Q: What does r²SCAN give for Li2NiSi3 in P63/mmc?
A: The E_f is -0.34 eV per atom.

Task: estimate the r²SCAN result for Ta2W2GeC3 in P63/mmc (no spin).
Answer: E_f -0.27 eV per atom

Task: estimate the r²SCAN+rVV10 result for Ca4P2Te in R-3m.
Answer: E_f -1.49 eV per atom

Task: estimate the r²SCAN+rVV10 result for MgBeTe2 in Pmc21.
Answer: E_f -0.69 eV per atom

Q: What does GGA-PBE give for BaSi2O5 in Cmc21?
A: The E_f is -2.85 eV per atom.
When BaSi2O5 (Pnma) is measured, the formation enthalpy is -609 kcal/mol (298 K).

Q: What does r²SCAN+U give for Na4FeO2F3 in P3m1?
A: The E_f is -2.47 eV per atom.

Task: estimate the r²SCAN+rVV10 result for Na3ScBr6 in P21/c.
Answer: E_f -1.85 eV per atom

Q: What does r²SCAN+rVV10 give for TlMgScS3 in P2/m?
A: The E_f is -1.60 eV per atom.

Task: estimate the GGA-PBEsol result for ZrMn4As2 in P42/mnm.
Answer: E_f -0.45 eV per atom

Task: estimate the HSE06 result for Cd2Ta2O7 in Fd-3m.
Answer: E_f -2.33 eV per atom

Task: estimate the HSE06 result for Li2Ba2O3 in I213.
Answer: E_f -2.18 eV per atom

Task: estimate the r²SCAN result for PuHf2O6 in P21/c.
Answer: E_f -3.67 eV per atom

Q: What does r²SCAN+U give for FeP2O4F4 in C2?
A: The E_f is -2.49 eV per atom.

Q: What does rev-vdW-DF2 give for beta-Ga2Se3?
A: The E_f is -0.56 eV per atom.
Experiment gives Ga2Se3 (phase not stated) a formation enthalpy of -405.85 kJ/mol (298 K).

Q: What does r²SCAN give for CsBa3Ge24 in Fm-3m?
A: The E_f is -0.10 eV per atom.

Task: estimate the GGA-PBE result for Ag2Se in P212121.
Answer: E_f -0.07 eV per atom
As measured, it has a formation enthalpy of -9 kcal/mol (298 K).

Q: What does GGA-PBEsol give for NaCu4S4 in P-3m1?
A: The E_f is -0.41 eV per atom.

Q: What does r²SCAN+U+rVV10 give for TiVBr6 in C2?
A: The E_f is -1.24 eV per atom.

Task: estimate the r²SCAN result for CsZn4TlSb4 in I4.
Answer: E_f -0.16 eV per atom

Task: estimate the r²SCAN+D4 result for ClO2F in P212121.
Answer: E_f -0.30 eV per atom

Q: What does GGA-PBE give for ZnZr(BO3)2 in P-31c?
A: The E_f is -2.47 eV per atom.

Task: estimate the r²SCAN+U result for Cs2CrTiCl6 in P2/c.
Answer: E_f -1.95 eV per atom

Task: estimate the r²SCAN result for K8Fe3S8 in C2.
Answer: E_f -1.16 eV per atom

Q: What does r²SCAN+rVV10 give for anti-K2NiF4-type Sr4P2O?
A: The E_f is -1.81 eV per atom.